Computed values

GaCl$_2$Br in C2/m (under 4.5 GPa pressure) was studied in HSE06+D3, where its computed band-gap energy equals 5.09 eV. Within rev-vdW-DF2, LiCuGa$_2$S$_4$ (lithium copper gallium sulfide) in I$\bar{4}$ is found to have a computed band-gap energy of 1.31 eV. Within HSE06+D3(BJ), Sn$_3$PtS$_6$Se$_2$ in P3m1 (ε_[11$\bar{2}$0] = +1.2%, uniaxial) is found to have a computed band-gap energy of 0.89 eV. In$_2$GaP$_2$As in I$\bar{4}$m2 ((001) in-plane biaxial strain of -1.5%) was studied in r2SCAN50, where its computed band-gap energy equals 3.49 eV. AlSbO3 in R3m was studied in WC, where its computed band-gap energy equals 3.07 eV. the Ni-In-Bi compound Ni$_3$In$_2$Bi in P$\bar{6}$m2 was studied in HISS, where its computed band-gap energy equals 0.00 eV. LaPd2Al in Pmmn (on the lattice of SrPd2Al) was studied in HSE06 hybrid DFT, where its computed band-gap energy equals 0.00 eV. Within HLE17, YInGa$_2$N$_4$ (yttrium indium gallium nitride) in I$\bar{4}$ is found to have a computed band-gap energy of 1.84 eV. Within HSE06 hybrid DFT, Zr3N4 in R-3m (+1.6% biaxial strain in the (0001) plane) is found to have a computed band-gap energy of 1.96 eV. When unstrained Zr3N4 (phase not stated) is measured, the band gap is 2.2 eV (approximate value). Within PBE0, wurtzite ZnSe in P63mc (+1% uniaxial strain along [11-20]) is found to have a computed band-gap energy of 3.06 eV. When unstrained ZnSe (wurtzite, P63mc) is measured, the band gap is 2.83 eV (300 K). Within MN12-SX, K4GaBr5 in I4 (+1% biaxial strain in the (001) plane) is found to have a computed band-gap energy of 4.19 eV. In6WO12 in R-3 (-2.4% uniaxial strain along [0001]) was studied in HSE06 hybrid DFT, where its computed band-gap energy equals 3.80 eV. Cs2MoCl4Br2 in I4/mmm was studied in HSE06 hybrid DFT, where its computed band-gap energy equals 1.44 eV. WTiSi$_2$ (tungsten titanium silicide) in Imm2 was studied in DFT (PBEsol), where its computed band-gap energy equals 0.00 eV. Within TM, TiCoPtGa in I-4m2 is found to have a computed band-gap energy of 0.00 eV. Within BLYP, GeSiN$_2$O in Cm (+1.5% (001) biaxial strain, out-of-plane dimension fixed) is found to have a computed band-gap energy of 3.62 eV. Within r2SCAN meta-GGA, ordered Rb$_{0.5}$Na$_{0.5}$LiS in P4mm is found to have a computed band-gap energy of 2.88 eV. Within HSE06 hybrid DFT, Sr$_4$Zr$_3$PbO$_{12}$ (strontium zirconium lead oxide) in P$\bar{1}$ is found to have a computed band-gap energy of 3.89 eV. the Mg-Hf-Ag compound MgHfAg$_4$ in Cmmm was studied in HSE06 hybrid DFT, where its computed band-gap energy equals 0.00 eV. Within rMS-RPBEl, CaNiBN in P4/nmm is found to have a computed band-gap energy of 0.00 eV. LaYRu$_2$Ge$_2$Si$_4$ in Amm2 was studied in HSE06 hybrid DFT, where its computed band-gap energy equals 0.00 eV. Within HSE06 hybrid DFT, ordered TiPtGe$_{0.5}$Si$_{0.5}$ in R3m is found to have a computed band-gap energy of 1.68 eV. Ga$_2$AlBP$_4$ in R3m ((11$\bar{2}$0) in-plane biaxial strain of -2.25%) was studied in HSE12s, where its computed band-gap energy equals 1.40 eV. HfMoZrCN$_2$ in Cmcm was studied in optB86b-vdW, where its computed band-gap energy equals 0.00 eV.